Computed values

Formula; Symmetry; System; Functional; Thermopower S with 1e+18 carriers/cm³ at room temperature [uV/K]; Thermopower S with 1e+19 carriers/cm³ at room temperature [uV/K]; Thermopower S with 1e+20 carriers/cm³ at room temperature [uV/K]; Thermopower S with 1e+21 carriers/cm³ at room temperature [uV/K]
hafnium zirconium nickel antimonide HfZr2Ni4Sb4; I-42m; conduction electrons; HSE06+SOC; -524; -330; -161; -46
barium zirconium oxide BaZrO3; Imma; holes; r2SCAN+SOC; 748; 550; 353; 164